CaBe2P2 (space group P-3m1, no. 164) by DFT-r2SCAN => bulk elastic modulus 85 GPa
TiFeRuAl (space group F-43m) by DFT-r2SCAN => bulk elastic modulus 181 GPa